At the r2SCAN meta-GGA level, the germanium interstitial (Ge_i) in the vicinity of the interface between HfO2/SiO2 and Si0.75Ge0.25(001) coherently strained to silicon (7.0 Å into the Si0.75Ge0.25 from interface 4, the lower (001) face of Si0.75Ge0.25 against SiO2, bonded to 2 Ge + 4 Si at charge +2, bonded to 3 Si at charge -2) (remark: one site in one model; the same calculation in HSE06 missed its lab check) shows a transition level above valence band of Si0.75Ge0.25 (+2/0) of 0.14 eV. According to HISS, an O vacancy with added F near the interface of SiO2 on Si0.75Ge0.25(001) strained to Si (0.4 Å into the amorphous SiO2 from interface 1) (remark: one site in one model; one charge is only metastable; its depth differs with its charge; the same calculation in HSE06 missed its lab check) has a transition level above valence band of Si0.75Ge0.25 (0/-1) of 1.26 eV.